crystal; case; theory; remark; energy of the uncleaved crystal above the bulk monoclinic phase (space group P21/c) [meV per cation]
freestanding (011)-oriented Hf0.5Zr0.5O2 thin film 8 cation layers thick, cut from the ferroelectric orthorhombic Pca2_1 phase; 1 O removed per 37 Å² on each side and 2 Cl added for each one removed, polar axis along [001], Hf and Zr on alternating planes, faces identified by the as-cut polarization; one-shot HSE06 on r²SCAN+rVV10 orbitals and geometries; not checked against measurements; 66.1
freestanding (101)-oriented ZrO2 thin film 8 cation layers thick, cut from the ferroelectric orthorhombic Pca2_1 phase; polar along c, each face carrying 2 H2O per 37 Å² surface cell; PBEsol on r²SCAN+rVV10 geometries; not checked against measurements; 52.3
a free-standing (100) film of 8 cation layers cut from tetragonal (P42/nmc) HfO2; indexed on a 3.6 × 3.6 × 5.2 Å cell, with 1 NH3 taken up on each face per 37 Å² cell; LDA on r²SCAN+rVV10 geometries; not checked against measurements; 114.6